First-principles data

K in an interstitial position next to Mg incorporated on the Si sublattice (K(i)–Mg(Si)) in alpha-quartz SiO2 [P3_221] (charge 0, spin 1/2, about C1 symmetry, nucleus: O with 2 Si at 1.62 Å, 2.54 Å from the atom with the most spin) was studied in HSE06 (remark: HSE06, which gave the structure, may spread the hole too far), where its spin-up minus spin-down p occupation in the atom's PAW sphere equals 0.036 electrons.